DFT results

Q: What does rev-vdW-DF2 give for Rh(CH2CHCH2)(CO)2* dissociation into Rh(CO)2* and CH2CHCH2* on Rh(111) with 6.0 preadsorbed NH per nm² (surface cell area 1.01 nm²) (remark: the barrier may be too high, as the path starts above the reactants' lowest state; the layer rearranges into a higher form than its reference, and a lower one may exist; DFT didn't follow the whole path)?
A: The breaking Rh-C bond distance at the TS is 2.20 Å, the absolute value of the transition-state imaginary frequency, frozen slab is 82 cm-1, the Bader charge on the adsorbate in the transition state (net) is -0.55 e and the ΔE_ZPE‡ for the forward reaction is -0.05 eV.